With DD-r2SCAN, we obtain for Hf-site Y adjacent to Hf-site Ta in monoclinic hafnium oxide (P21/c) (most favourable atomic arrangement for each defect charge) (remark: the supercell may bias an open shell's anisotropy; not checked against measurements) a lowest diagonal component of the elastic dipole tensor in its principal axes, for charge state -1 and a Fermi level at the valence band edge (positive if it swells the crystal) of 5.3 eV, a middle principal elastic dipole moment at charge -1, Fermi level at VBM (sign convention: positive expands the crystal) of 6.5 eV and a largest principal value of the elastic dipole tensor in charge state -1 with the Fermi level at the VBM (positive for lattice expansion) of 11.0 eV.

With DD-r2SCAN, we obtain for Si-site Ga adjacent to a C-on-Si antisite in 4H-silicon carbide (most favourable atomic arrangement for each defect charge) (remark: not checked against measurements) a lowest diagonal component of the elastic dipole tensor in its principal axes, for charge state -1 and a Fermi level at the valence band edge (positive if it swells the crystal) of -10.2 eV, a middle principal elastic dipole moment at charge -1, Fermi level at VBM (sign convention: positive expands the crystal) of -9.4 eV and a largest principal value of the elastic dipole tensor in charge state -1 with the Fermi level at the VBM (positive for lattice expansion) of -4.3 eV.